First-principles data

Formula  Symmetry  Theory  Shear elastic modulus [GPa]  E [GPa]
Lu2CaTe4  P2/m, monoclinic  DFT (r2SCAN)  25  61
IrMgNd4  F-43m, cubic  DFT (PBEsol)  25  65
Al6TaTi  P4/mmm, tetragonal  DFT (r2SCAN)  109  254
Cd3PdLi  Cmcm, orthorhombic  DFT (r2SCAN)  21  58